Crystal & System & Theory & Remark & Zr 3d5/2 binding energy (referenced to the vacuum level of the adsorbate-free surface, calibrated to one measured line) [eV] \\
\hline
clean monoclinic ZrO$_2$($\bar{1}$11) surface & surface Zr atom (bonded to 5 O, and to F of the adsorbate; 1.0 Å below the adsorbate-free surface's top heavy atom) beside the adsorbed product of the step WF5* → WF4* + F* (earlier: WF6 dissociates at its bond to F), surface coverage 0.75 nm⁻² & r²SCAN ΔSCF on r²SCAN+rVV10 geometries & its lab check passed, but had no case like this; its calibration, in a metal, may not carry over; the product may have lower forms; less sure for a transition metal in a compound & 187.19 \\